Simulation summary

Within MACE-MPA-0 (machine-learned potential), Ba2 O9 Sr1 Ti3 [#123] (uniaxial strain ε = -1% along [001]) is found to have a ΔE vs. the undeformed cell of 0.959 meV per atom and an axial stress under uniaxial loading (tensile positive) of -2.433 GPa.
barium monosilicide (BaSi) [#63] ((001) in-plane biaxial strain of +1.5%) was studied in SevenNet-0 (machine-learned potential), where its ΔE vs. the undeformed cell equals 2.037 meV per atom and its mean in-plane stress σ_∥ (positive = tensile) equals 0.691 GPa.